V3Se4 (P63/m), (21-30) surface by PBEsol → work function 4.88 eV